{"compound": "scission of the Si-N bond of Si(OH)₃-NHSiH₃ (a Si3N4 model cluster) by OH⁻ in aqueous solution", "system": "associative attack at 1 molar etchant, with 6 more water molecules included explicitly", "method": "B3LYP-D4/C-PCM", "remark": "this method missed its lab check; ωB97M-V's Si-N barriers are far below those from measured etch rates", "G(top) − G(bottom) at 25 °C for the two points that set the ωB97M-V barrier [kJ/mol]": 77.5}
{"compound": "Ge atom dissolved interstitially in amorphous SiOCN with 11% H content", "system": "q = +2, EF = Eg/2 above the VBM, average of the lowest-energy sites of all cells", "method": "PBEsol on r2SCAN geometries", "remark": "not checked against measurements; the glass is a bond-switching model", "heat of solution relative to bulk Ge [eV]": 3.41, "dissolution energy with respect to a free Ge atom [eV]": -0.74}
{"compound": "Rh", "space_group": "Fm-3m", "system": "cleavage through a sheet of Cr on Rh sites in the (111) plane, 4.0 Cr per nm² or 1 per 4 primitive cells of the plane, neutral cell, cut between atomic planes 2.19 Å apart", "method": "r²SCAN", "remark": "r2SCAN probably overstates the clean faces' magnetism", "traction at a rigid opening displacement of 0.25 Å [GPa]": 28.7, "traction at a rigid opening displacement of 0.45 Å [GPa]": 34.1, "traction at a rigid opening displacement of 0.65 Å [GPa]": 32.5, "traction at a rigid opening displacement of 0.9 Å [GPa]": 27.0, "traction at a rigid opening displacement of 1.4 Å [GPa]": 15.4, "traction at a rigid opening displacement of 2.2 Å [GPa]": 5.14}
{"compound": "the aqueous oxidation of the Si-Si bond of Si(OH)3-Si(OH)3 (a cluster model of silicon) by peracetic acid", "system": "3 further explicit waters, etchant at 1 mol/L, multistep oxidation", "method": "ωB97M-V/SMD//B3LYP-D4", "remark": "this method missed its lab check", "ΔG(separated reactants → reactant complex) at 25 °C [kJ/mol]": 8.4, "activation free energy from the separated reactants to the first transition state (Si–O bond formation) at 25 °C [kJ/mol]": 87.4, "ΔG(separated reactants → intermediate adduct) at 25 °C [kJ/mol]": 64.3, "Gibbs free energy change from the separate reactants to transition state 2 (Si–O bond formation, Si–Si and O–O bond rupture, H transfer) at 25 °C [kJ/mol]": 77.1, "Gibbs free energy of the product complex relative to the separated reactants at 25 °C [kJ/mol]": -593.6}
{"compound": "C", "space_group": "Fd3̄m", "system": "nearest-neighbor Mg_C–Be_C pair, most stable geometry for each charge state", "method": "HSE", "thermodynamic transition level ε(0/-1) relative to the valence band maximum at a hydrostatic volumetric strain of -1.5% [eV]": 2.326, "thermodynamic transition level ε(0/-1) relative to the valence band maximum at a hydrostatic volumetric strain of +1.5% [eV]": 2.299, "ε(0/-1) − E_VBM at -2% (001) biaxial strain, lowest-energy orientation [eV]": 2.087, "ε(0/-1) − E_VBM at +2% (001) biaxial strain, lowest-energy orientation [eV]": 1.945, "ε(0/-1) − E_VBM for the lowest-energy orientation under [110] uniaxial stress at -1% strain [eV]": 2.241, "ε(0/-1) − E_VBM for the lowest-energy orientation under [110] uniaxial stress at +1% strain [eV]": 2.173}
{"compound": "bilayer of H-MoSTe (S-Mo-Te from the bottom) on H-MoSTe (Te-Mo-S from the bottom) in AbA BcB stacking", "system": "registry given bottom first, anions in caps", "method": "HSE06 on r2SCAN+rVV10 geometries", "remark": "not checked against measurements", "theoretical energy band gap [eV]": 0.71}
{"compound": "monoclinic ZrO₂", "space_group": "P2₁/c", "system": "nearest-neighbor Ge_Zr–C_O pair, most stable geometry for each charge state", "method": "r²SCAN", "remark": "not checked against measurements", "minimum eigenvalue of the elastic dipole tensor P(q = -2), electron chemical potential at the VBM (positive for a defect that expands the host) [eV]": -5.1, "middle of the three eigenvalues of the elastic dipole P, charge state q = -2, Fermi level pinned at the VBM, P > 0 for expansion [eV]": 8.1, "maximum eigenvalue of the elastic dipole tensor Pij for q = -2 and EF = E_VBM (positive = expansive) [eV]": 18.0}
{"compound": "amorphous HfO2 between TiN(111) electrodes with 5.2 more O per nm²", "system": "O atom (bonded to 2 Hf at 2.19 to 2.29 Å and 3 Ti at 2.21 to 2.38 Å; 1.4 Å outside the electrode's outer plane) in a stack", "method": "r2SCAN ΔSCF", "remark": "atoms' shifts narrowly missed their lab check; one small model of the interface; the stack has a lower, rebuilt form; the oxide's binding energies are probably too high", "O 1s BE (vs. EF, calibrated to one measured line) [eV]": 531.67}